trigonal YLuO$_{3}$ (space group P3m1, #156) by DFT-PBE => crystal density 7.833 g/cm^3, average nearest-neighbor distance ⟨d$_{NN}$⟩ 2.246 Å, lattice constant a 3.618 Å, lattice parameter c 5.833 Å, average distance from the Lu site to its 7 nearest neighbors 2.342 Å
BiSbSe4 (space group Cmmm) by DFT-PBEsol => crystal density 6.015 g/cm^3, average nearest-neighbor distance ⟨d$_{NN}$⟩ 2.736 Å, lattice constant a 9.076 Å, b lattice parameter 9.136 Å, lattice parameter c 4.306 Å, average distance from the Sb site to its 6 nearest neighbors 2.728 Å